## Fe₄Co₃PtB₄ [Amm2]
r2SCAN meta-GGA results
formation energy from the elements: -0.19 eV/atom

## MgZn3Se2Te2 [Cmmm]
DFT-LDA results
formation energy from the elements: -0.39 eV/atom

## C₅H₃I₂N [Fmm2]
DFT-LDA results
formation energy from the elements: 0.06 eV/atom

## CsCrSb₂S₇ [C2]
DFT-LDA results
remark: doubtful: it includes the strain energy of another functional's geometry
formation energy from the elements: -0.40 eV/atom

## 3R β-CuCNS
r2SCAN meta-GGA results
formation energy from the elements: 0.08 eV/atom

## La₂CuAu₃Pb₄ [P-4m2]
DFT-LDA results
remark: doubtful: it includes the strain energy of another functional's geometry
formation energy from the elements: -0.34 eV/atom

## Ba₂RuHgO₆ [Fm-3m]
r2SCAN meta-GGA results
formation energy from the elements: -1.75 eV/atom

## RuGe₂ [C2/m]
PET-OMat-S (machine-learned potential) results
formation energy from the elements: -0.26 eV/atom

## Au6InSb [I4/mmm]
OFR2 results
formation energy from the elements: -0.04 eV/atom

## YAl₂BN₄ [P2/m]
PET-OMat-S (machine-learned potential) results
formation energy from the elements: -0.57 eV/atom

## ordered Sn₀.₅Ge₂.₅Pb [Pmm2]
PET-OMat-S (machine-learned potential) results
formation energy from the elements: 0.16 eV/atom

## Mn2Rh3Ge [P-3m1]
HSE06 hybrid DFT results
remark: doubtful: it includes the strain energy of another functional's geometry
formation energy from the elements: -0.74 eV/atom